CsKOs<sub>2</sub>F<sub>12</sub> (R-3m, No. 166)
functional: DFT-LDA
remark: doubtful
mean electron effective mass: 4.83 m_e

Ca<sub>2</sub>Ag<sub>3</sub>AuGe<sub>2</sub>S<sub>4</sub>Se<sub>4</sub> (P2, No. 3)
functional: TM
mean electron effective mass: 0.31 m_e

ZnTe (R-3m), sheet, 2 layers
functional: rVV10
mean electron effective mass: 0.07 m_e

Li<sub>2</sub>TeCl<sub>6</sub> (P-31m, No. 162), two-dimensional (2D) nanosheet, 3L
functional: r2SCAN+D3(BJ)-ATM
mean electron effective mass: 1.04 m_e

HgAl4Sb4Te (Cm)
functional: GGA-PBEsol
mean electron effective mass: 0.07 m_e

InAl<sub>2</sub>P<sub>2</sub>As (I-4m2, No. 119)
functional: HISS
mean electron effective mass: 0.32 m_e

SnPtS3Se (Cm)
functional: rVV10
remark: doubtful
mean electron effective mass: 0.36 m_e

BaSr<sub>2</sub>TeS<sub>2</sub> (Cc, No. 9)
functional: GGA-PBEsol
remark: doubtful
mean electron effective mass: 0.40 m_e

Cd<sub>3</sub>Al<sub>2</sub>GaAs<sub>3</sub>Se<sub>3</sub> (Cm, No. 8)
functional: DFT-LDA
mean electron effective mass: 0.05 m_e

silicon monoselenide (Cmc2<sub>1</sub>, No. 36), two-dimensional (2D) nanosheet, 3L
functional: HSE06+D3
remark: doubtful
mean electron effective mass: 0.21 m_e

Cs<sub>2</sub>AgAuCl<sub>2</sub>F<sub>4</sub> (Fmmm, No. 69)
functional: r²SCAN
mean electron effective mass: 0.29 m_e

Al2Ga4AsP5 (P1)
functional: GGA-PBEsol
remark: doubtful
mean electron effective mass: 0.32 m_e